Simulation summary

| Formula | System | Method | Remark | Result |
|---|---|---|---|---|
| thermal ALD of RuAl on Al-terminated RuAl(100) using RuH₂(PF₃)₄ and then AlH(CH₃)₂ | doses: 10 Pa for 2 s then 100 Pa for 10 s, with 5 s purges | a mean-field microkinetic model on optB88-vdW//rev-vdW-DF2 (worse than guessing on published processes) | this model missed its lab check; growth from the precursor alone may be false; the cycles deposit an excess of the co-reactant's metal, off the film's composition, with solid AlP favoured; the co-reactant alone keeps depositing its own metal | net Ru growth per cycle (400 °C) 0.34 atoms/nm² |
| SiHCH₃(ads) → SiCH₃(ads) + H(ads) on C54-TiSi₂(131) (Si/Ti termination, a < b < c) | - | harmonic transition-state theory on RPBE//rev-vdW-DF2 | - | log10 of the forward rate constant in s⁻¹ (200 °C) 10.3; log10 of the forward rate constant in s⁻¹ (300 °C) 10.9; log10 of the forward rate constant in s⁻¹ (400 °C) 11.3; log10 of the backward rate constant in s⁻¹ (300 °C, per site at unit coverages) 11.1 |
| amorphous indium-gallium oxide (2:1 In:Ga) | In atom (bonded to 5 O; 2.98 Å from the defect) at interstitial H (charge -1; as H on metal; nearest metals In at 1.8 Å, In at 2.0 Å, In at 3.0 Å, In at 3.4 Å and Ga at 3.5 Å) | r2SCAN | such values missed their lab check, which had only other elements; a learned potential made the glass; usually not the lowest form at this charge; includes a lasting rearrangement of the glass | quadrupole coupling C_Q of ¹¹⁵In 219 MHz; field-gradient asymmetry η 0.23 |
| near-interface V_N in a pseudomorphic Al₀.₅Ga₀.₅N/GaN(0001) heterostructure | 1.6 Å into the GaN from interface 1, the Ga face, (0001), of GaN against Al0.5Ga0.5N, at a site bonded to 4 Ga, Fermi level at the VBM of GaN, against N2 molecules | HSE06 | one site in one model; not checked against measurements | formation energy (charge +3) 0.19 eV; formation energy (charge +2) 0.67 eV; formation energy (charge +1) 1.08 eV; formation energy (charge 0) 4.18 eV; formation energy (charge -1) 7.35 eV |
| intermediate formed en route from IrCl₃ and SiH₂Cl₂ to Ir(SiHCl₂)Cl₂ and HCl in the gas phase | triplet, whose only reacting bonds are the old Ir-Cl and the new Ir-Si | PW6B95-D3(BJ)//ωB97X-D3(BJ) | not checked against measurements; strong spin-orbit coupling is left out | enthalpy at 298 K relative to the separated reactants -93.6 kJ/mol |
| amorphous indium-zinc oxide (1:2 In:Zn) | O atom (neighbours Zn at 1.96 Å (which has 4 O), Zn at 1.98 Å (4 O), In at 2.14 Å (5 O), In at 2.46 Å (5 O); 3.73 Å from the defect) at an O vacancy (charge +2; the missing O was bonded to 5 Zn; nearest metals Zn at 2.0 Å, Zn at 2.1 Å, Zn at 2.1 Å, Zn at 2.5 Å and Zn at 2.5 Å) | r2SCAN with a full core hole | such values missed their lab check; a learned potential made the glass; includes a lasting rearrangement of the glass | shift of the onset of the O K-edge absorption (relative to the same atom without the defect) -0.05 eV; shift of the centroid of the O K-edge absorption (relative to the same atom without the defect) -0.25 eV |
| amorphous gallium-zinc oxide (1:2 Ga:Zn) | 84 O atoms, no defects, quench #5 | r2SCAN | such values missed their lab check; a learned potential made the glass | mean size of the quadrupole coupling C_Q of ¹⁷O (over all) 3.62 MHz; mean size of the quadrupole coupling C_Q of ¹⁷O (over the 43 bonded to 3 metals) 4.71 MHz; mean size of the quadrupole coupling C_Q of ¹⁷O (over the 40 bonded to 4 metals) 2.52 MHz |
| the aqueous equilibrium [Ru(CH3N5)2(OH)2(H2O)2]⁺ ⇌ [Ru(CH2N5)(CH3N5)(OH)2(H2O)2] + H⁺ | ligand, in any protonation state: 5-aminotetrazolate | PBE0-D3(BJ)/SMD//B3LYP-D4 with 12 explicit outer waters | the same calculation in ωB97M-V/SMD missed its lab check; the method's mean absolute error on like measurements is 2.2 log units | pKa at 25 °C 0.2 |